Computed values

1. Ag₃Te₂Cl₂ [C2/m, monoclinic]: r2SCAN+rVV10 resistivity times mean free path along worst axis 85.6 ×10⁻¹⁶ Ω m²
2. SrLa₂Zn₉ [R-3m, rhombohedral]: r²SCAN mean Bader basin volume (Sr) 19.0 Å³, mean Bader basin volume (La) 23.4 Å³, mean Bader basin volume (Zn) 18.9 Å³
3. FeRhSb4 [P-1]: r²SCAN mean Bader charge (Fe) 0.10 e, mean Bader charge (Rh) -0.56 e, mean Bader charge (Sb) 0.12 e
4. BaCuIn₄ [Cmcm, orthorhombic]: r²SCAN mean Bader charge (Ba) 1.14 e, mean Bader charge (Cu) -0.48 e, mean Bader charge (In) -0.17 e
5. Hg₂Cl₅ [C2/c, monoclinic]: r2SCAN+rVV10 nearest neighbours (Cl–Cl) 2.23 Å, nearest neighbours (Hg–Cl) 2.31 Å
6. Ba2Pt3Sn4Ge [P-4m2]: r²SCAN resistivity times mean free path along worst axis 52.9 ×10⁻¹⁶ Ω m²
7. BaSc₂F₈ [C2/m, monoclinic]: r²SCAN shear modulus 41.3 GPa, Young's modulus 110 GPa, Poisson ratio 0.33, density 4.65 g/cm³, hydrostatic bulk modulus 108 GPa, universal anisotropy index 2.6
8. Ag₂Au₈Zn [C2/m, monoclinic]: r²SCAN plasma frequency 7.49 eV, rms Fermi velocity 12.0 ×10⁵ m/s, resistivity times mean free path 10.9 ×10⁻¹⁶ Ω m², lowest plasma frequency 7.06 eV, highest plasma frequency 7.79 eV, resistivity times mean free path along best axis 10.1 ×10⁻¹⁶ Ω m²